First-principles data

In experiments on CdO (Fm-3m), the smallest direct gap is 2.22 eV (polycrystal, optical, degenerate n-type, annealed at 800 C, Burstein shifted, photocurrent spectroscopy). N12-SX predicts that the (101) surface of CdO (I4/mcm) (8.0 Å film) has a theoretical minimum direct band gap of 2.014 eV.

r²SCAN gives Ta₂Nb₂As₃P₅ (P1, No. 1) an incompressibility of 155 GPa.

r²SCAN predicts that a Mo_{Ti} center in TiIr₃ (P6₃/mmc, No. 194) (1/6 substitution) has a cell length a of 5.479 angstrom, a c-axis lattice parameter of 4.406 angstrom, a ⟨dNN⟩ (dopant site, 12-fold coordination) of 2.724 angstrom and a volumetric strain based on volume per atom of -0.062 %.

PBEsol predicts that the Co₃Ni₂(0001) surface (R-3m, No. 166) (10.0 Å thick film) has a DOS within ~0.2 eV of EF of 1.145 states/eV per atom, a spin polarisation near the Fermi level of -72.78 % and a highest spin moment of any atom of 1.720 μB.

r²SCAN predicts that the Mo₃GeSi₅(010) surface (Imm2, No. 44) (19.3 Å thick film) has a DOS within ~0.2 eV of EF of 0.309 states/eV per atom.

HSE06 gives Zr2RuZn (P4/mmm) a theoretical band gap Eg of 0.0 eV.

PBEsol predicts that a (100)-oriented slab of KGeF₃ (slab thickness of about 14 Å, indexed in the ordered cell, K atoms nearest the surface replaced with Na) has an avg. NN distance rNN of 1.992 angstrom, an out-of-plane distance between the outermost atoms of 11.81 angstrom and a substituent–host nearest-neighbor distance in the film of 2.292 angstrom.

mBEEF gives AgHg₂InSe₂S₂ (Fmm2, No. 42) an alloy formation enthalpy from the I-42m parent compounds AgHg₂InS₄ and AgHg₂InSe₄ of 4.833 meV atom⁻¹.

r²SCAN predicts that the Al₄AsSb₃(11-20) surface (P3m1, No. 156) (4.3 Å thick film) has an ionization potential of 5.6 eV.

HSE06 predicts that the CuO₂Br(11-20) surface (R-3m, No. 166) (7.9 Å thick film) (remark: doubtful) has a work function Φ of 6.3 eV.

PET-MAD-S 1.6 (machine-learned potential) gives In4AgAu3As8 (P-1) (remark: doubtful: it relaxed to a cell whose proportions differ from the given one's by over 8%) an incompressibility of 46 GPa.

LDA predicts that a Si_{Ge}[0] center in GeSi₅ (P2/c, No. 13) (in the germanium-rich limit, using a cell of 48 atoms) (remark: doubtful: it includes the strain energy of another functional's geometry) has a defect formation energy of 0.0 eV.

PET-MAD-S 1.6 (machine-learned potential) predicts that La₃Ru₂Cu₄ (C2/m, No. 12) has an enthalpy of formation of -0.1 eV atom⁻¹.

HSE06 predicts that the PtAu₄Ag₄(001) surface (I4/mmm, No. 139) (8.2 Å thick film) (remark: doubtful: the k-mesh, or the interpolation on it, may be too coarse) has a DOS within ~0.2 eV of EF of 0.242 states/eV per atom.

r2SCAN+D3(BJ)-ATM+SOC predicts that BaZn₃Ga (I4mm, No. 107) has a theoretical band gap Eg of 0.0 eV.

r2SCAN+SOC predicts that the Y₂PTe(11-20) surface (R-3m, No. 166) (6.1 Å thick film) has a work function Φ of 3.2 eV.

PBEsol predicts that a Sn_{Cu} center in Ba₂CuO₃ (Immm, No. 71) (1/5 substitution) has an energy of substitution of -0.2 eV.

LDA predicts that the BaSi₂(001) surface (P4₃32, No. 212) (8.3 Å thick film) (remark: doubtful: it includes the strain energy of another functional's geometry) has a surface energy per unit area of 0.9 J/m2.

vdW-DF-C09 predicts that the (010) surface of CaAu2Zn5 (Immm) (11.1 Å film) has a DOS within ~0.2 eV of EF of 0.391 states/eV per atom.

LDA predicts that the Au₄Ag₃In₂(001) surface (C2/m, No. 12) (8.4 Å thick film) has a DOS within ~0.2 eV of EF of 0.371 states/eV per atom.

PBEsol gives a (110)-oriented slab of VPt₃Zn₂ (film thickness ca. 8 Å, Miller indices {110} in the underlying tetragonal lattice, Au substitution at the outermost Pt positions) a magnetization M of 0.1 μ_B/atom.

HISS predicts that the GdAuSn(10-10) surface (P6₃mc, No. 186) (12.1 Å thick film) has a theoretical band gap Eg of 0.0 eV.

HSE06 gives the SrCuZnGe₂(100) surface (P4/nmm, No. 129) (8.6 Å thick film) a work function Φ of 3.8 eV.

HSE06 gives Pd2ZnIn (Fm-3m) (remark: doubtful: it includes the strain energy of another functional's geometry) an enthalpy of formation of -0.7 eV atom⁻¹.

AM05 gives a Sn_{As} center in In₅N₂PAs₂ (Cm, No. 8) (1/6 substitution) a DOS within ~0.4 eV of EF of 0.104 states/eV per atom.

HSE06 gives the SrCoTeO₅(010) surface (C2/c, No. 15) (9.4 Å thick film) a surface energy per unit area of 1.7 J/m2.

LDA predicts that the BaSrSbI(11-20) surface (R3m, No. 160) (9.8 Å thick film) has a surface energy per unit area of 0.7 J/m2.

HSE06 predicts that Fe₇Pt₃Ni₂ (P2/m, No. 10) has a DOS within ~0.4 eV of EF of 0.268 states/eV per atom, a spin polarisation near the Fermi level of -38.90 % and a highest spin moment of any atom of 3.477 μB.

r²SCAN gives an Ag_{Ni} center in RhNi₂Al₃ (P4/mmm, No. 123) (1/8 substitution) a cell length a of 2.920 angstrom, a c-axis lattice parameter of 8.871 angstrom, a ⟨dNN⟩ (dopant site, 8-fold coordination) of 2.612 angstrom and a volumetric strain based on volume per atom of 2.772 %.

LDA predicts that a V_{Ge}[0] center (site 7 of 7) in Ge₇C (Imm2, No. 44) (in the germanium-rich limit, using a cell of 32 atoms) (remark: doubtful: it includes the strain energy of another functional's geometry) has a defect formation energy of 1.7 eV.

PET-OMat-S (machine-learned potential) gives Te substituting for Br (site 2 of 2) in FeZrBr6 (C2/m) (1 in 24) (remark: doubtful: it includes the strain energy of another functional's geometry) an energy of substitution of 1.9 eV.

optB88-vdW predicts that Ta₂MoAl₈Ni (P3m1, No. 156) has a DOS within ~0.4 eV of EF of 0.332 states/eV per atom.